Computed values

PET-MAD-S 1.6 (machine-learned potential) gives SnInZn2Ba in No. 119 a bulk modulus K of 45 GPa.
HSE06 gives CuMoNbTi in No. 216 a bulk modulus K of 184 GPa.
MACE-MPA-0 (machine-learned potential) predicts that SnTiMg2 in No. 123 has a bulk modulus K of 65 GPa.
PET-MAD-S 1.6 (machine-learned potential) gives Ca3BPO3 in No. 194 a bulk modulus K of 72 GPa.
PBEsol gives Zn2Cd2BeTe5 in No. 160 a bulk modulus K of 47 GPa.
SevenNet-l3i5 (machine-learned potential) gives ordered MgZn0.5Cd0.5SnO4 in No. 44 a bulk modulus K of 129 GPa.
MACE-MPA-0 (machine-learned potential) predicts that SrCuZn2In in Imm2 has a bulk modulus K of 47 GPa.
Stillinger-Weber (force field) predicts that ordered Cd0.75Zn0.25Se0.5Te0.5 in No. 156 has a bulk modulus K of 49 GPa.
SevenNet-0 (machine-learned potential) gives ordered Mg0.75Hg0.25O in No. 129 a bulk modulus K of 138 GPa.
PET-OMat-S (machine-learned potential) predicts that Ir2HfSc in No. 139 has a bulk modulus K of 185 GPa.
PBEsol predicts that IrAuIn2 in Pmmm has a bulk modulus K of 141 GPa.
PET-OMAD-S (machine-learned potential) gives Nb3CN2 in No. 189 a bulk modulus K of 288 GPa.
PET-MAD-S 1.6 (machine-learned potential) predicts that TiPt2 in Immm has a bulk modulus K of 191 GPa.
SevenNet-l3i5 (machine-learned potential) gives V2HfN in No. 129 a bulk modulus K of 193 GPa.
PET-OMat-S (machine-learned potential) predicts that SnAuIn in No. 216 has a bulk modulus K of 51 GPa.
PET-OMat-S (machine-learned potential) gives In2AlAg in No. 38 a bulk modulus K of 47 GPa.
PBEsol gives ordered Ga2CS0.5Se0.5 in No. 82 a bulk modulus K of 107 GPa.
PET-OMat-S (machine-learned potential) predicts that LiIn4I5 in No. 166 has a bulk modulus K of 14 GPa.
PBEsol gives Y5In in P4/mmm a bulk modulus K of 47 GPa.
r2SCAN gives LaAgF4 in No. 123 a bulk modulus K of 75 GPa.
PBEsol predicts that Zn2MgS2Te in No. 44 has a bulk modulus K of 60 GPa.
PET-MAD-S 1.6 (machine-learned potential) predicts that Zr3Y3SbAs5 in No. 8 has a bulk modulus K of 91 GPa.
PET-MAD-S 1.6 (machine-learned potential) predicts that InKF2Cl2 in No. 123 has a bulk modulus K of 46 GPa.
PBEsol gives Cu2MoZr3 in No. 123 a bulk modulus K of 135 GPa.